Calculated properties

orthorhombic CaCdS4Zn2 (space group Amm2) (uniaxially strained by +1.5% along [100], zero transverse strain) was studied in r2SCAN, where its average nearest-neighbour interatomic distance equals 2.426 Å, its shortest center-to-vertex distance in the Zn coordination polyhedron equals 2.337 Å and its longest Zn–neighbour distance in the first coordination sphere equals 2.415 Å.